Simulation summary

| formula | system | functional | remark | result |
|---|---|---|---|---|
| amorphous In-Zn-O with In:Zn = 1:2 | Zn atom (bonded to 3 O; to 4 O without the defect; 1.83 Å from the defect) at an O vacancy holding one H (charge -1; as H on metal; the missing O was bonded to 4 Zn; nearest metals Zn at 1.6 Å, Zn at 1.6 Å, Zn at 1.8 Å, Zn at 2.1 Å and Zn at 3.3 Å) | DFT (r2SCAN) | such values missed their lab check; a learned potential made the glass; it may ionize in a larger cell; metals trap two of the electrons, and in HSE06 such forms are almost never as stable as charge +1 | ⁶⁷Zn NQCC (C_Q) -17.0 MHz; electric-field-gradient (EFG) asymmetry η 0.24 |
| clean β-Ga2O3(010) slab | N atom (in C6H18HfN3; bonded to 2 C and Hf, and to Ga of the surface; one of 2 alike) of the adsorbed product of the step Hf(NMe2)4 → Hf(NMe2)3* + NMe2*, coverage = 0.73/nm2 | HSE06 ΔSCF on r²SCAN+rVV10 geometries | not checked against measurements; the surface is metastable, as it has a lower form; the product may have lower forms | N 1s ΔBE (ref.: N bound to 2 C and 1 Hf in gaseous Hf[N(CH3)2]4) 1.76 eV |